{"formula": "hydroxylated α-cristobalite SiO₂(101) with 4.9 single silanols per nm²", "case": "etch step (*CH2)(*O)2SiF + HF(g) + NH3(g) → (*O)2SiF2 + *CH3 + NH3(g) (HF breaking the Si-C back bond, with NH3 as the proton's relay; CH2 in place of one of the site's O neighbours), 1.63 nm² cell", "xc": "ωB97M-V//r2SCAN+rVV10", "remark": "not checked against measurements", "total adsorption energy of both molecules before reaction, negative if bound [eV]": -1.40, "energy of the separated products relative to the separated reactants [eV]": -0.54, "energy change from the separated reactants to the products as adsorbed, desorption not included [eV]": -1.06, "E_des(product) [eV]": 0.52}